At the GFN1-xTB (tight binding) level, a neutral Se-on-S antisite (site 1 of 3) in NbW3S6Se2 (P-6m2) (36-atom cell) shows a density of states within about 0.4 eV of the Fermi level of 0.343 states/eV per atom. At the PBEsol level, Zr4C2NO (Cmmm, #65) shows a density of states within about 0.4 eV of the Fermi level of 0.283 states/eV per atom, a shear modulus (Hill average) of 158.5 GPa, a Young's modulus (Hill average) of 389.9 GPa, a highest zone-centre vibration of the computed cell of 630.8 cm⁻¹, an energy of mixing from Zr4C3O and Zr4N3O in the Cmmm structure of -10.40 meV/atom and a Poisson's ratio (Hill average) of 0.230. At the r2SCAN level, the neutral Va(Zr) defect (site 1 of 2) in Zr2Sn (Pnma, #62) (calculated in a cell of 24 atoms) shows a density of states within about 0.4 eV of the Fermi level of 0.824 states/eV per atom. At the r2SCAN+D3(BJ)-ATM+SOC level, Ba8Pd3Cu (R-3m, #166) shows a density of states within about 0.4 eV of the Fermi level of 0.772 states/eV per atom. At the AM05 level, MgHfBi (I4/mmm, #139) shows a density of states within about 0.4 eV of the Fermi level of 0.457 states/eV per atom. According to vdW-DF3-opt1, Ge5Si2C9 (P1, #1) has a density of states within about 0.4 eV of the Fermi level of 0.168 states/eV per atom. At the HSE06 level, the Lu(Sc) defect in Sc3C2 (R-3c, #167) (substitution level 1/18) (remark: doubtful: the cells may differ in a second way, such as a distortion that only some of them made, so their differences needn't come from the stated change) shows a density of states within about 0.4 eV of the Fermi level of 0.427 states/eV per atom. According to TPSS, SrPdAg4 (F-43m, #216) (remark: doubtful: the average over energy may be far from the value at the Fermi level itself, and can even change the other way) has a density of states within about 0.4 eV of the Fermi level of 0.302 states/eV per atom. According to mBEEF, the Ga(B) defect in MgRh3B (Pm-3m, #221) (Ga doping level: 25%) has a density of states within about 0.4 eV of the Fermi level of 0.698 states/eV per atom. At the r2SCAN level, RhPd3Te6 (R3) shows a density of states within about 0.4 eV of the Fermi level of 0.523 states/eV per atom. According to PBEsol, CuCr5Se8 (I-4m2, #119) has a density of states within about 0.4 eV of the Fermi level of 0.301 states/eV per atom, a spin polarisation near the Fermi level of 91.56 % and a largest spin moment on one atom of 3.194 μB. At the r2SCAN+SOC level, the Al(B) defect in BaIr2BP (I4mm, #107) (substitution level 1/5) shows a density of states within about 0.4 eV of the Fermi level of 0.270 states/eV per atom.